First-principles data

We ran DFT-r2SCAN on orthorhombic rubidium potassium iodide (Rb3KI4) (Cmmm, no. 65) (-1% (001) biaxial strain) and found that its longest K–X distance (X = first-shell neighbor) is 3.606 Å and its ε⊥ (normal to the (001) plane) is 0.827 %. We ran GW (G0W0@HSE06) on 4H-ZnS (at a pressure of 2.5 GPa) and found that its calculated bandgap is 4.1 eV. In the lab, ZnS (4H, P63mc) at ambient pressure shows a band gap of 3.85 eV. We ran MACE-MPA-0 (machine-learned potential) on orthorhombic Ga3AlSbAs3 (Pmm2, no. 25) and found that its lowest optical phonon frequency at Γ (imaginary shown as negative) is 56.98 cm⁻¹. When trigonal intermetallic Ba2SrZn2 (P-3m1, no. 164) is calculated with MACE-MPA-0 (machine-learned potential), the second-order elastic constant C44 is 12.62 GPa, the polycrystalline Poisson's ratio ν (Hill average) is 0.265, the vL (polycrystal) is 2.826 km s⁻¹, the S-wave velocity of the polycrystalline material is 1.598 km s⁻¹ and the Debye temperature ΘD from the average sound velocity is 156.1 K.